Cs2ZrF6 in P-3m1 by r2SCANh => net magnetic moment μ 0.00 Bohr magnetons per atom
monoclinic LiO6TaW in C2/m by r2SCAN => net magnetic moment μ 0.00 Bohr magnetons per atom